Simulation summary

[r²SCAN+rVV10] ordered TlSe₀.₅S₀.₅ (Fmmm, No. 69): K_0 = 32 GPa
[r²SCANh] YGa24Al7N32 (P1): magnetic moment = 0.00 Bohr magnetons per atom
[vdW-DF-cx] BiGeTe₃ (R3̄, No. 148): area-normalized exfoliation energy = 21.0 meV/Å²
[DFT-r2SCAN] tetragonal yttrium oxyfluoride (P4/nmm, No. 129): magnetic moment = 0.00 Bohr magnetons per atom